Simulation summary

Compound	Case	Functional	Remark	Result
diamond (C)	Se on a lattice site (Se_{C})	G0W0@r2SCAN + r2SCAN relaxation energies	an unsure finite-size correction; the host's gap may be too narrow; not converged with the cell's size; not checked against measurements	(+1/+2) level relative to the valence band maximum 3.16 eV
amorphous Si₃N₄ with surface densities of 4.3 NH₂ and 4.3 NH per nm²	reaction [C2H3O2]* + Ru(PhEt)(Et-chd) → [C2H3O2]Ru(PhEt)* + Et-chd (Ru(PhEt)(Et-chd) = (1-ethyl-1,4-cyclohexadiene)(ethylbenzene)ruthenium) at a full inhibitor layer of acetic acid (bound by AcOH + NH2* → C2H3O2* + NH3; 4.3 per nm²), supercell area 1.16 nm², p_gas = 10 Pa	transition-state theory on ωB97M-V//r2SCAN+rVV10	not checked against measurements; crowded by its periodic images; from a constrained structure, not a true saddle; its edge-sharing tetrahedra may be unusually reactive; one patch of a glass that a learned potential made; the products lie above the transition state; the slab has a lower form; with estimated vibrations	base-10 logarithm of the per-site net rate in s⁻¹ at 150 °C, assuming no competing reactions -19.3; base-10 logarithm of the per-site net rate in s⁻¹ at 250 °C, assuming no competing reactions -15.4; base-10 logarithm of the per-site net rate in s⁻¹ at 350 °C, assuming no competing reactions -12.8
amorphous Ta₂O₅ surface bearing 4.7 OH groups per nm²	reaction C5H13O3Si* + H* → C5H14O3Si at a full inhibitor layer of trimethoxy(propyl)silane (bound by Si(nPr)(OMe)3 + H* → SiC5H13O2* + CH4O; 1.6 per nm²), 1.27 nm² surface unit cell	HSE06-D3(BJ)//r2SCAN+rVV10	r2SCAN+rVV10 missed its lab check on layers' densities and losses; one patch of a glass that a learned potential made; other bonds change too; the slab has a lower form	E_rxn, adsorbed final state 0.56 eV; reaction energy ΔE, products fully separated 2.55 eV; energy of desorption of the volatile product 1.99 eV
gallium zinc oxide (amorphous, 1 Ga per 2 Zn)	Ga atom (neighbours O at 1.82, 1.83, 1.87 and 1.87 Å; nearest metal Zn at 2.95 Å; 4.27 Å from the defect) at an O vacancy (charge +1; the missing O was bonded to 1 Ga and 3 Zn; nearest metals Ga at 1.7 Å, Zn at 1.8 Å, Zn at 2.6 Å, Zn at 2.6 Å and Zn at 3.5 Å)	r2SCAN meta-GGA	not checked against measurements; a learned potential made the glass; this method's Ga and In couplings were 30 to 70% too small in two measured radicals; the isotropic part lacks core polarization; this form is never the stable one in HSE06	a_iso for ⁶⁹Ga 49.4 MHz; principal hyperfine parameter A_ii(⁶⁹Ga), smallest by absolute value 46.9 MHz; ⁶⁹Ga hyperfine principal value (intermediate in magnitude) 47.5 MHz; ⁶⁹Ga hyperfine tensor eigenvalue of greatest magnitude 53.9 MHz